{"compound": "As₃Sb₃Se₄Te₅", "system": "isolated sheet", "method": "vdW-DF-C09", "remark": "doubtful", "electron affinity [eV]": 4.1}
{"compound": "SrCaTe2", "space_group": "P4/mmm", "system": "(110) surface, 16.2 Å film", "method": "PBEsol+D3(BJ)", "electron affinity [eV]": 2.6}
{"compound": "BaSnF4", "space_group": "P4/nmm", "system": "sheet, 2 layers", "method": "SCAN", "electron affinity [eV]": 2.1}
{"compound": "α-quartz SiO₂(0001) surface", "space_group": "P3₁21, #152", "system": "film 5.5 angstroms in thickness", "method": "PBE", "electron affinity [eV]": 4.9, "observed": "SiO2 (phase not stated): electron affinity = 0.9 eV"}